Q: What does rev-vdW-DF2 give for the band of the skeletal bend at CH bonded to two C and Hf (mixed with the skeletal bend at Hf bonded to five C and three N; bend of CH bonded to two C and Hf; the higher in wavenumber of 2 such; 2 modes per cell) at the reacting site after the step N-H* + HfCp(NMe2)3 → N-Hf(C5H5)(NMe2)2* + HNMe2 on NH₂/NH-terminated β-Si₃N₄(0001) (6.0 NH₂ nm⁻², 6.0 NH nm⁻²) (lateral cell size 1.5 nm²) (remark: such values missed their lab check in r2SCAN+rVV10; the product may have lower forms)?
A: The intensity-weighted centroid of the harmonic frequencies is 834 cm⁻¹.

Q: What does r2SCAN+rVV10 give for the band of the antisymmetric Hf-O stretch of O bonded to two Hf (mixed with the antisymmetric Hf-O stretch of O bonded to three Hf; one mode per cell) at the reacting site after the step (O)2HfCl2* + H2O → (O)2HfCl(OH)* + HCl (earlier: HfCl4 binds at O-H and loses Cl as HCl, then the grafted group loses Cl as HCl to another O-H) on hydroxylated monoclinic HfO2(-111), with 2.3 terminal OH and 2.3 bridging OH per nm² (1.3 nm² cell) (remark: such values missed their lab check in r2SCAN+rVV10; the product may have lower forms)?
A: The vibrational frequency in the harmonic approximation is 727 cm⁻¹ and the ω_harm (D in place of H) is 728 cm⁻¹.

Task: estimate the r2SCAN+rVV10 result for a gain peak (mostly the antisymmetric deformation of CH3 bonded to Si) in the infrared difference spectrum (after less before, reacting groups only, field normal to the surface, 20 cm-1 line width) of the step O-H* + SiMe3(NMe2) → O-SiMe2(NMe2)* + CH4 on amorphous SiO₂ with 4.1 OH/nm² (lateral cell size 1.5 nm²) (remark: such values missed their lab check in r2SCAN+rVV10; one small patch, and a learned potential made the glass; noisy force constants; the product may have lower forms).
Answer: vibrational frequency in the harmonic approximation 1450 cm⁻¹

Q: What does r2SCAN+rVV10 give for a loss peak (mostly the Si-H stretch of SiH bonded to Ge and two Si) in the infrared difference spectrum (after less before, reacting groups only, field normal to the surface, 20 cm-1 line width) of the step H* + H* → H2(g) (at two bonded surface atoms (Si-H and Ge-H)) on Si(110) with a chemisorbed hydrogen overlayer (lateral cell size 1.3 nm²) (remark: the product may have lower forms)?
A: The vibrational frequency in the harmonic approximation is 2152 cm⁻¹.

Task: estimate the PBEsol at r2SCAN's lattice result for Al on Si's site next to B on Si's site in 3C-SiC in F-43m (3C polytype, charge 0, Cs symmetry, local vibrational mode: the only one, mostly of atoms other than the defect's B, in a phonon gap) (remark: its lab check passed, but had no case like this).
Answer: vibrational frequency in the harmonic approximation 698 cm⁻¹

Q: What does r2SCAN+rVV10 give for a loss peak (mostly the C-H stretch of CH bonded to three C) in the infrared difference spectrum (after less before, reacting groups only, field normal to the surface, 20 cm-1 line width) of the step C-H* + SiMe3(NMe2) → C-SiMe3* + HNMe2 on H-passivated diamond(111) with a single H on each top-layer C (lateral cell size 0.9 nm²) (remark: the product may have lower forms)?
A: The vibrational frequency in the harmonic approximation is 2926 cm⁻¹.

Task: estimate the RPBE at r2SCAN's lattice result for C on Al's site next to N on O's site in alpha-Al2O3 in R-3c (charge 0, C1 symmetry, local vibrational mode: the 3rd highest of 3) (remark: its lab check passed, but had no case like this).
Answer: vibrational frequency in the harmonic approximation 974 cm⁻¹

Task: estimate the r2SCAN+rVV10 result for a loss peak (mostly the Ge-H stretch of GeH bonded to three Ge) in the infrared difference spectrum (after less before, reacting groups only, field normal to the surface, 20 cm-1 line width) of the step PH3(g) → PH2* + H* (at two bonded surface atoms (bare Ge and bare Ge)) on otherwise H-passivated (110) surface of Ge (lateral cell size 1.4 nm²) (remark: the product may have lower forms).
Answer: vibrational frequency in the harmonic approximation 2019 cm⁻¹

Task: estimate the HSE06 at r2SCAN's lattice result for B on Mg's site next to B on Mg's site in MgO in Fm-3m (charge 0, C2 symmetry, local vibrational mode: the 2nd highest of 6, shared by the defect's B and B) (remark: its lab check passed, but had no case like this; the structure may be metastable in r2SCAN).
Answer: vibrational frequency in the harmonic approximation 910 cm⁻¹